Task: estimate the r²SCAN result for RbOH [Cmc2₁, #36] (remark: without LO-TO splitting).
Answer: ω_max(Γ) 3568 1/cm

Task: estimate the r2SCAN+rVV10 result for Ra2PbF6 [I4/mmm].
Answer: lowest optical phonon frequency at Γ -54 1/cm and highest Γ-point phonon frequency including LO–TO splitting 331 1/cm